Calculated properties

According to EAM (force field), orthorhombic Au-Cu compound Au<sub>3</sub>Cu<sub>2</sub> [Fmmm] has a C<sub>44</sub> of 60.96 GPa, a ν (Hill average) of 0.382, a longitudinal wave velocity of the polycrystalline aggregate of 3.378 km s⁻¹, a polycrystalline shear wave velocity of 1.475 km s⁻¹ and a Θ<sub>D</sub> (elastic) of 201.4 K.

At the r²SCAN level, W substituting for Ge in Ge2N2O [Cm] (1 in 12) shows a substitution energy of 1.66 eV.

According to r²SCAN, a nanosheet of ZrSeTe has an ionization potential of 5.07 eV.

At the HSE06 level, tetragonal Ru-Co-Cu-Al compound Ru<sub>2</sub>CoCuAl<sub>4</sub>(110) surface [P4mm] (6.3 Å film) shows a DOS within ~0.2 eV of E<sub>F</sub> of 0.329 states/eV per atom, a spin polarization near E<sub>F</sub> of 8.13 % and a largest local spin magnetic moment μ<sub>spin</sub> of 1.522 μ_B.